Computed values

Ga3SbS4 (I4/mmm), (100) surface, 11.0 Å film | DFT-PBE (remark: doubtful) | D(E) averaged from about 0.2 eV below to about 0.2 eV above E_F: 0.373 states/eV per atom